DFT results

monoclinic ZrO2 in P21/c, Mn on Zr's site, charge +2, spin 1/2, about C1 symmetry, nucleus: Zr with 7 O at 2.03 to 2.33 Å, 3.94 Å from the atom with the most spin by PBEsol on HSE06 geometries (remark: hardly checked against measurements for such a metal; the ground state is unsure; may be spin-contaminated; the isotropic part lacks core polarization) -> ⁹¹Zr anisotropic hyperfine coupling constant b (A∥ = a + 2b) -0.86 MHz
ordered Hf<sub>0.5</sub>Zr<sub>0.5</sub>O<sub>2</sub> in Pc, substitutional manganese impurity at the hafnium site (MnHf), polar orthorhombic phase, Hf and Zr in alternate (001) planes, charge -2, spin 5/2, about C1 symmetry, nucleus: Zr with 7 O at 2.06 to 2.26 Å, 3.43 Å from the atom with the most spin by HSE06 (remark: hardly checked against measurements for such a metal; the isotropic part lacks core polarization) -> ⁹¹Zr anisotropic hyperfine coupling constant b (A∥ = a + 2b) -0.17 MHz